DFT results

formula, system, functional, remark, Y 3d5/2 CLS relative to the substrate component [eV]
fluorinated (111) surface of cubic bixbyite Y2O3 with 3.1 bridging F atoms per nm², "surface Y atom (bonded to 5 O and F, and to Cl of the adsorbate; 1.4 Å below the adsorbate-free surface's top heavy atom; one of 2 alike) beside reacted MoO2Cl2 (split into ClMoO2 (on O and Y) and Cl (on Y)), adsorption density 0.52 nm⁻²", PBEsol ΔSCF on r²SCAN+rVV10 geometries, "its lab check passed, but had no case like this; other products may be lower; less sure for a transition metal in a compound", 0.61